Calculated properties

When delafossite AgInO2 in R-3m (+1.6% biaxial strain in the (11-20) plane, other dimensions held) is calculated with PBEsol+D3(BJ), the total energy per atom referenced to zero strain is 7.773 meV/atom and the average in-plane normal stress (+ tensile, − compressive) is 5.053 GPa.
We ran r²SCAN+D3(BJ) on Br<sub>4</sub>Cl<sub>2</sub>Cs<sub>5</sub>Rb in C2/m, No. 12 (remark: doubtful) and found that its hole conductivity effective mass (directional harmonic mean) is 1.799 m_0.